{"formula": "(11-20)-oriented hexagonal TaSiC₂ surface", "sg": "P6₃mc", "case": "thickness t = 4.8 Å", "xc": "PBE", "E_surf [J/m2]": 1.8}
{"formula": "orthorhombic Al₃Rh₂Ir", "sg": "Cmmm", "case": "neutral aluminum-on-iridium antisite (AlIr), 24 atoms per supercell, pure elements as reference", "xc": "r2SCAN", "remark": "doubtful: it includes the strain energy of another functional's geometry", "E_f [eV]": 2.5}
{"formula": "monoclinic ordered Hf₀.₅Ti₀.₅SeTe", "sg": "P2/m", "case": "nanosheet, 1 monolayer", "xc": "PBE+D3(BJ)", "near-Fermi-level density of states (DOS, window half-width ≈ 0.2 eV) [states/eV per atom]": 0.287}
{"formula": "Co3Fe", "sg": "Pm-3m", "xc": "EAM (force field)", "cell volume per atom [A^3/atom]": 11}
{"formula": "rhombohedral ordered InP₀.₅Sb₀.₅", "sg": "R-3m", "xc": "PET-OMAD-S (machine-learned potential)", "ΔEf [eV per atom]": 0.0}
{"formula": "layered hexagonal AlN", "sg": "P63/mmc", "case": "(10-10) surface, 17.2 Å film", "xc": "r2SCAN", "average nearest-neighbour interatomic distance [Å]": 1.889, "film thickness (nucleus to nucleus) [Å]": 15.25, "shortest interatomic distance d_min [Å]": 1.856}
{"formula": "rhombohedral ordered Sc₀.₅In₀.₅N", "sg": "R-3m", "xc": "revPBE", "calculated largest energy gap near the Fermi level [eV]": 1.071, "calculated highest occupied to lowest unoccupied eigenvalue gap [eV]": 1.071}
{"formula": "(001)-oriented alpha-cristobalite-like CO₂ surface", "sg": "P4₁2₁2", "case": "thickness t = 12.7 Å", "xc": "BLYP", "ionization potential [eV]": 9.1}
{"formula": "Cu2Ag3Al", "sg": "P2/m", "xc": "PBE", "ΔEf [eV per atom]": 0.0}
{"formula": "rhombohedral NbTi₂Hf₂N₅", "sg": "R3m", "xc": "PET-OMat-S (machine-learned potential)", "Voigt–Reuss–Hill shear modulus [GPa]": 138.7, "polycrystalline Young's modulus (Hill) [GPa]": 352.8, "c11 [GPa]": 423.1, "c12 [GPa]": 152.4, "c13 [GPa]": 190.0, "c33 [GPa]": 407.0}
{"formula": "cubic ordered Mg₀.₅Cd₀.₅In₂O₄", "sg": "F-43m", "xc": "PBEsol", "Voigt–Reuss–Hill shear modulus [GPa]": 51.04, "polycrystalline Young's modulus (Hill) [GPa]": 136.6, "highest phonon frequency at q = 0 for the cell used in the calculation [1/cm]": 605.7, "excess enthalpy over a mechanical mixture of Fd-3m CdIn₂O₄ and Fd-3m MgIn₂O₄ [meV/atom]": 7.768, "Poisson's ratio (Voigt–Reuss–Hill average)": 0.338, "aggregate compressional wave velocity VP [km s⁻¹]": 5.696}
{"formula": "rutile (TiO₂)", "case": "nitrogen at the oxygen position (NO), 1 out of 16", "xc": "PBEsol", "net magnetic moment of the simulation cell (spin only) [μ_B]": 1, "largest atomic spin magnetic moment [μ_B]": 0.457}